First-principles data

MACE-MPA-0 (machine-learned potential) run on GeSi2 [P3m1, #156], neutral lithium interstitial (Li(i)), Ge-rich limit, 24-atom supercell finished: defect formation energy = 0.15 eV